Simulation summary

DFT-r2SCAN run on a-GaZnO (Ga:Zn = 5:1), O atom (bonded to 4 Ga; to 3 Ga without the defect; 3.73 Å from the defect) at an O vacancy holding two H (charge +2; as one H on metal and a hydroxyl; the missing O was bonded to 3 Ga; nearest metals Ga at 1.8 Å, Ga at 1.9 Å, Ga at 2.2 Å, Ga at 3.4 Å and Ga at 3.7 Å) (remark: such values missed their lab check; a learned potential made the glass) finished: ¹⁷O C_Q = 3.36 MHz, electric-field-gradient (EFG) asymmetry η = 0.30
LAK on r2SCAN geometries run on amorphous 1:1:2 indium-gallium-zinc oxide, O atom (bonded to 1 Ga and 3 Zn; to 1 In, 1 Ga and 1 Zn without the defect; 2.18 Å from the defect) at an O vacancy (charge +2; the missing O was bonded to 2 Ga and 1 Zn; nearest metals Zn at 1.9 Å, Ga at 2.2 Å, Zn at 2.5 Å, Zn at 2.6 Å and Ga at 2.9 Å) (remark: such values missed their lab check; a learned potential made the glass; includes a lasting rearrangement of the glass; the sign means little, as η is near 1) finished: ¹⁷O C_Q = 3.22 MHz
DFT-r2SCAN run on a-GaZnO (Ga:Zn = 1:5), O atom (bonded to 1 Ga and 3 Zn; 2.68 Å from the defect) at an O vacancy holding two H (charge 0; as two H on metals; the missing O was bonded to 2 Ga and 1 Zn; nearest metals Ga at 1.7 Å, Zn at 1.9 Å, Ga at 2.9 Å, Zn at 3.4 Å and Zn at 3.6 Å) (remark: such values missed their lab check; a learned potential made the glass; includes a lasting rearrangement of the glass) finished: ¹⁷O C_Q = 4.22 MHz, electric-field-gradient (EFG) asymmetry η = 0.83
LAK on r2SCAN geometries run on a-InGaO (In:Ga = 1:1), O atom (bonded to 2 In and 1 Ga; 3.69 Å from the defect) at an O vacancy (charge +2; the missing O was bonded to 1 In and 2 Ga; nearest metals Ga at 2.3 Å, Ga at 2.3 Å, Ga at 2.6 Å, Ga at 2.8 Å and In at 3.1 Å) (remark: such values missed their lab check; a learned potential made the glass) finished: ¹⁷O C_Q = 4.03 MHz
DFT-r2SCAN run on amorphous InGaZnO4, O atom (bonded to 1 In, 1 Ga and 3 Zn at 1.95 to 2.64 Å), defect-free, quenched sample 6 (remark: such values missed their lab check; a learned potential made the glass) finished: ¹⁷O C_Q = -2.76 MHz, electric-field-gradient (EFG) asymmetry η = 0.56
DFT-r2SCAN run on amorphous 4:2:3 indium-gallium-zinc oxide, O atom (bonded to 2 In, 1 Ga and 1 Zn; 3.00 Å from the defect) at interstitial H (charge +1; as a hydroxyl; nearest metals Zn at 2.4 Å, In at 2.4 Å, In at 2.7 Å, In at 2.8 Å and In at 3.0 Å) (remark: such values missed their lab check; a learned potential made the glass) finished: ¹⁷O C_Q = -3.10 MHz, electric-field-gradient (EFG) asymmetry η = 0.49
LAK on r2SCAN geometries run on amorphous 10:1:1 indium-gallium-zinc oxide, O atom (bonded to 3 In and 1 Zn at 2.00 to 2.41 Å), defect-free, melt-quenched sample 3 (remark: such values missed their lab check; a learned potential made the glass; the sign means little, as η is near 1) finished: ¹⁷O C_Q = -1.26 MHz
DFT-r2SCAN run on amorphous 2:1:1 indium-gallium-zinc oxide, O atom (bonded to 2 In and 1 Ga at 1.83 to 2.14 Å), defect-free, melt-quenched sample 4 (remark: such values missed their lab check; a learned potential made the glass) finished: ¹⁷O C_Q = 6.30 MHz, electric-field-gradient (EFG) asymmetry η = 0.51
LAK on r2SCAN geometries run on amorphous In-Ga-Zn oxide (In:Ga:Zn = 4:1:1), O atom (bonded to 2 In and 2 Zn; 3.56 Å from the defect) at interstitial H (charge +1; as a hydroxyl; nearest metals In at 2.6 Å, In at 2.6 Å, In at 2.7 Å, In at 3.2 Å and In at 3.5 Å) (remark: such values missed their lab check; a learned potential made the glass; the structure isn't a minimum in HSE06) finished: ¹⁷O C_Q = -2.36 MHz
HSE06 on r2SCAN geometries run on a-InZnO (In:Zn = 1:1), O atom (bonded to 3 In and 1 Zn; 3.58 Å from the defect) at interstitial H (charge +1; as a hydroxyl; nearest metals Zn at 2.5 Å, Zn at 2.6 Å, Zn at 2.6 Å, Zn at 2.7 Å and Zn at 2.7 Å) (remark: such values missed their lab check; a learned potential made the glass; the structure isn't a minimum in HSE06; includes a lasting rearrangement of the glass) finished: ¹⁷O C_Q = 1.66 MHz
LAK on r2SCAN geometries run on amorphous 3:2:1 indium-gallium-zinc oxide, O atom (bonded to 1 In, 2 Ga and 1 Zn; 3.57 Å from the defect) at an O vacancy holding one H (charge -1; as H on metal; the missing O was bonded to 2 In and 2 Ga; nearest metals Ga at 2.0 Å, In at 2.1 Å, In at 2.2 Å, Ga at 2.2 Å and In at 3.5 Å) (remark: such values missed their lab check; a learned potential made the glass; metals trap two of the electrons, and in HSE06 such forms are almost never as stable as charge +1) finished: ¹⁷O C_Q = 4.43 MHz
DFT-r2SCAN run on amorphous In2O3, O atom (bonded to 4 In; 3.53 Å from the defect) at interstitial H (charge -1; as a hydroxyl; nearest metals In at 2.7 Å, In at 2.8 Å, In at 2.9 Å, In at 3.0 Å and In at 3.1 Å) (remark: such values missed their lab check; a learned potential made the glass; it may ionize in a larger cell; metals trap two of the electrons, and in HSE06 such forms are almost never as stable as charge +1) finished: ¹⁷O C_Q = 2.29 MHz, electric-field-gradient (EFG) asymmetry η = 0.76
LAK on r2SCAN geometries run on amorphous 2:2:1 indium-gallium-zinc oxide, O atom (bonded to 1 In, 2 Ga and 1 Zn at 1.89 to 2.21 Å), defect-free, melt-quenched sample 5 (remark: such values missed their lab check; a learned potential made the glass; the sign means little, as η is near 1) finished: ¹⁷O C_Q = 1.29 MHz
DFT-r2SCAN run on amorphous Ga-Zn oxide (Ga:Zn = 1:1), O atom (neighbours Ga at 1.91 Å (which has 4 O), Zn at 1.96 Å (3 O), Zn at 2.07 Å (4 O), Zn at 2.14 Å (4 O); 3.06 Å from the defect) at an O vacancy holding one H (charge -1; as H on metal; the missing O was bonded to 1 Ga and 3 Zn; nearest metals Ga at 1.5 Å, Zn at 1.7 Å, Zn at 1.8 Å, Zn at 2.0 Å and Ga at 3.3 Å) (remark: such values missed their lab check; a learned potential made the glass; metals trap two of the electrons, and in HSE06 such forms are almost never as stable as charge +1) finished: ¹⁷O C_Q = 1.74 MHz, electric-field-gradient (EFG) asymmetry η = 0.36
LAK on r2SCAN geometries run on amorphous 2:1:2 indium-gallium-zinc oxide, O atom (bonded to 2 In and 2 Zn; 2.88 Å from the defect) at an O vacancy holding one H (charge +1; as H on metal; the missing O was bonded to 3 In and 1 Ga; nearest metals Ga at 1.8 Å, In at 2.4 Å, In at 2.5 Å, In at 2.5 Å and Ga at 3.6 Å) (remark: such values missed their lab check; a learned potential made the glass) finished: ¹⁷O C_Q = -1.84 MHz
LAK on r2SCAN geometries run on non-crystalline Ga2O3, O atom (bonded to 3 Ga; 1.57 Å from the defect) at interstitial H (charge +1; as a hydroxyl; nearest metals Ga at 2.3 Å, Ga at 2.4 Å, Ga at 2.4 Å, Ga at 2.8 Å and Ga at 3.0 Å) (remark: such values missed their lab check; a learned potential made the glass) finished: ¹⁷O C_Q = 2.41 MHz